First-principles data

When Hf(NO3)4 adsorbed on amorphous WO$_3$ with an OH density of 4.1 nm⁻², as a model of native W oxide (slab cell with a surface area of 1.46 nm²) is calculated with r2SCAN+rVV10 (remark: one patch of a glass that a learned potential made), the change in the cell's dipole moment on adsorption (positive if its positive end points outward) is -0.35 e Å, the zero-point correction to the adsorption energy is 0.05 eV and the harmonic entropy of adsorption (250 °C, 1 bar) is -226 J/(mol K).
When Ti2Rh (space group I4/mmm) ((111) top surface, current along [1-10], single crystal with fully diffuse surfaces) is calculated with r2SCAN + a Boltzmann size-effect model (remark: not checked against measurements; its bulk resistivity comes from a calculation that missed its lab check), the square-wire resistivity at 295 K (5 nm wide) is 25.8 μΩ cm, the square-wire resistivity at 295 K (10 nm wide) is 17.1 μΩ cm and the square-wire resistivity at 295 K (20 nm wide) is 12.5 μΩ cm.
When the etch step (*Ge)SiCl3 + HCl(g) → *GeH + SiCl4(g) (HCl breaking the last Si-Ge back bond; once the site has reacted with 2 HCl) on Si$_{0.5}$Ge$_{0.5}$(100)(2×1) with two Cl per dimer (one on each atom) (initial d(Si-Cl) = 2.03, 2.03, 2.04 Å and d(Si-Ge) = 2.43 Å at the reacting Si, 2.43 Å bond broken, cell area 1.22 nm²) is calculated with r2SCAN+rVV10 (remark: includes the strain of a crowded layer; may include the relief of strain in an etched pit; one random arrangement of the alloy; other bonds change too), the length of the new Ge-H bond in the product is 1.53 Å.
When gaseous AlCl2(dmp) (name: dichloro(3-dimethylaminopropyl)aluminium) is calculated with B2GP-PLYP-D3(BJ)//ωB97X-D3(BJ) (remark: not checked against measurements; the ion is at best metastable; a dipole-bound anion wouldn't show in this basis), the adiabatic electron affinity is -0.63 eV.
When ZrAl3-type Pd$_3$In (r²SCAN geometry) is calculated with LAK + Boltzmann transport with a constant mean free path (remark: the same calculation in r2SCAN missed its lab check), the apparent carrier density from the size of the mean Hall coefficient at 295 K is 0.746 ×10²² cm⁻³ and the Hall mobility at 295 K per nm of mean free path is 3.02 cm²/(V s).
When an O atom (bonded to 3 Zr at 2.06 to 2.11 Å; 4.2 Å into the amorphous ZrO2 from the electrode's outer plane) in a stack of amorphous ZrO2 between TiN(001) electrodes is calculated with PBEsol ΔSCF on r2SCAN geometries (remark: atoms' shifts narrowly missed their lab check; one small model of the interface; the stack has a lower, rebuilt form; the shift's zero is unsure by a few tenths of an eV), the core-level O 1s binding-energy shift (relative to the mean line 3 to 5.5 Å from the metal in the amorphous ZrO2) is 0.27 eV, the initial-state part of the O 1s shift (relative to the mean line 3 to 5.5 Å from the metal in the amorphous ZrO2) is 0.18 eV and the final-state (screening) part of the O 1s shift (relative to the mean line 3 to 5.5 Å from the metal in the amorphous ZrO2) is 0.09 eV.
When a (001)-oriented freestanding β-Ga$_2$O$_3$ (C2/m) film 6 cation layers thick (indexed using lattice parameters 12.2, 3.0 and 5.8 Å, applied biaxial strain of +2%, nothing adsorbed) is calculated with r2SCAN+rVV10 (remark: not checked against measurements), the mean bond length in cation layer 1 (counted from the surface, mean of both faces) is 1.850 Å, the mean bond length in cation layer 2 (counted from the surface, mean of both faces) is 1.884 Å and the mean bond length in cation layer 3 (counted from the surface, mean of both faces) is 1.939 Å.
When (Dy, F) co-doped rutile TiO$_2$ with 1 Dy replacing Ti and 1 F replacing O in 8 formula units (lowest-energy config. found, stress = 0, SG Cm, ideal rutile axes, a ≤ b) is calculated with LDA (remark: the same calculation in r2SCAN+rVV10 missed its lab check; the cell is polar, so this may be a frozen ferroelectric's response; its symmetry isn't settled; undoped rutile TiO2 comes out much too soft), the soft-mode frequency along a is 8 cm-1, the soft-mode frequency along b is 8 cm-1, the soft-mode frequency along c is 117 cm-1, the soft-mode share of the ionic permittivity along a is 0.60, the soft-mode share of the ionic permittivity along b is 0.60 and the soft-mode share of the ionic permittivity along c is 0.18.
When an O atom (bonded to 4 In; 3.04 Å from the defect) at an O vacancy holding one H (charge -1; as H on metal; the missing O was bonded to 3 In; nearest metals In at 2.1 Å, In at 2.1 Å, In at 3.1 Å, In at 3.6 Å and Ga at 3.7 Å) in amorphous indium gallium zinc oxide with an atomic ratio of In:Ga:Zn = 10:1:1 is calculated with HSE06 on r2SCAN geometries (remark: such values missed their lab check; a learned potential made the glass; it may ionize in a larger cell; metals trap two of the electrons, and in HSE06 such forms are almost never as stable as charge +1; includes a lasting rearrangement of the glass), the quadrupole coupling C_Q of ¹⁷O is 1.69 MHz.
When fcc Rh asymmetric 52.2° Σ75 GB (3 $\bar{4}$ 0)/(2 $\bar{1}$1 10) with O segregation (most stable arrangement found, 1.85 solute atoms per nm²) is calculated with r²SCAN (remark: the solute changed the boundary's structure), the shortest O-Rh distance is 2.00 Å, the mean Bader charge of the O solute atoms is -0.88 e and the mean Voronoi volume of the O solute atoms is 12.1 Å³.
When a surface O atom (bonded to 3 La, and to Mo of the adsorbate; 0.7 Å below the adsorbate-free surface's top heavy atom) beside the adsorbed product of the step O-H* + MoO2Cl2 → O-MoO2Cl* + HCl on hydroxylated hexagonal La2O3(0001), with 10.0 OH per nm² (coverage 0.83 per nm²) is calculated with HSE06 ΔSCF on r2SCAN+rVV10 geometries (remark: its lab check passed, but had no case like this; one of several forms of this termination; the surface is metastable, as it has a lower form; the product may have lower forms; a little less sure, as it converged slowly), the core-level O 1s binding energy (from the vacuum level of the adsorbate-free surface, calibrated to one measured line) is 534.08 eV.
We ran HSE06-D3(BJ)//r2SCAN+rVV10 on the etch reaction LaF3(s) + CH4(g) → LaF2(CH3)(g) + HF(g) of bulk crystalline LaF$_3$ (space group P-3c1) (remark: only r2SCAN+rVV10 has a lab check's verdict) and found that its overall reaction energy per atom removed is 7.15 eV.
We ran binary-encounter-Bethe (BEB) theory on Hartree-Fock orbitals with an ωB97M-V threshold on gaseous ZnEt(vinyl) (name: ethyl(vinyl)zinc) (remark: not checked against measurements) and found that its total electron-impact ionization cross section at 70 eV is 13.4 Å², its total electron-impact ionization cross section at 100 eV is 13.1 Å², its total electron-impact ionization cross section at 200 eV is 10.6 Å², its total electron-impact ionization cross section at 500 eV is 6.52 Å² and its total electron-impact ionization cross section at 1000 eV is 4.07 Å².
When the reaction SiI* + H* → HI* + Si* on Si-terminated ZrSi2(021) (axes c < a < b) is calculated with harmonic transition-state theory on optB88-vdW//rev-vdW-DF2 (remark: the same calculation in rev-vdW-DF2 missed its lab check on barriers; a lower path, on which other bonds change too, may exist; only an estimate, as no saddle converged), the log10 of the forward rate constant in s⁻¹ (200 °C, per site at unit coverages) is -2.6, the log10 of the forward rate constant in s⁻¹ (300 °C, per site at unit coverages) is 0.2, the log10 of the forward rate constant in s⁻¹ (400 °C, per site at unit coverages) is 2.1 and the log10 of the backward rate constant in s⁻¹ (300 °C, per site at unit coverages) is 11.3.
When the reaction O-[C3H9Si]* + Ru(EtCp)2 → O-Ru(EtCp)* + [C3H9Si]EtCp (Ru(EtCp)2 = bis(ethylcyclopentadienyl)ruthenium) at a full inhibitor layer of (diethylamino)trimethylsilane (bound by SiMe3(NEt2) + H* → SiC3H9* + C4H11N; 0.7 per nm²) on methylated amorphous SiO$_2$ with 2.8 Si-CH$_3$/nm² and 1.4 OH/nm² (model of SiOCH) (surface cell area 1.45 nm², p = 10 Pa) is calculated with transition-state theory on rev-vdW-DF2//r2SCAN+rVV10 (remark: not checked against measurements; from a constrained structure, not a true saddle; one patch of a glass that a learned potential made; the slab may have a lower form; with estimated vibrations), the log10 of the rate constant of the reaction from the adsorbed state in s⁻¹ (250 °C) is -28.6.
We ran RPBE-D3//r2SCAN+rVV10 on CH3F adsorbed on a free monolayer of MoS2 (coverage 0.72 per nm², intact) (remark: not checked against measurements) and found that its adsorption energy (negative if bound) is -0.17 eV.